Computed values

r2SCAN+U predicts that tephroite (manganese orthosilicate) has a shear modulus of 53 GPa and an elastic modulus of 140 GPa. When it is measured, the shear modulus is 54 GPa (olivine, single crystal, 298 K, isotropic average).
DFT (r2SCAN) predicts that Co3Mn4 [R-3] has a shear modulus of 104 GPa and an elastic modulus of 259 GPa.
DFT (r2SCAN) predicts that defect chalcopyrite zinc gallium selenide has a shear modulus of 28 GPa and an elastic modulus of 69 GPa.
r2SCAN+rVV10 predicts that Ruddlesden-Popper O4Sr2Zr [I4/mmm] has a shear modulus of 74 GPa and an elastic modulus of 188 GPa.
DFT (r2SCAN) gives CuInS4Si [I-4] a shear modulus of 24 GPa and an elastic modulus of 61 GPa.
DFT (r2SCAN) gives β-molybdenum monoboride a shear modulus of 207 GPa and an elastic modulus of 513 GPa. In the lab, MoB (α, I41/amd) shows a Young's modulus of 345 GPa (298 K).
r2SCAN+rVV10 predicts that KNaTe [Pnma] has a shear modulus of 12 GPa and an elastic modulus of 30 GPa.
DFT (r2SCAN) predicts that H2NaPd3 [Cmmm] has a shear modulus of 35 GPa and an elastic modulus of 96 GPa.